First-principles data

[rev-vdW-DF2] SrNiGe3 [I4mm], (100) slab, slab thickness = 6.5 Å: electron work function = 4.0 eV
[rev-vdW-DF2] TiAl5 [C2/m], (010) slab, slab thickness = 8.5 Å: electron work function = 4.1 eV
[v2-sregTM] Pd6Zn2B, (111) film, about 9 Å thick (on the ordered crystal's own axes), with Pt for the outermost Pd: electron work function = 5.4 eV
[rev-vdW-DF2] α-Sr2VO4 [I4/mmm], (001) slab, slab thickness = 18.9 Å (remark: doubtful): electron work function = 2.1 eV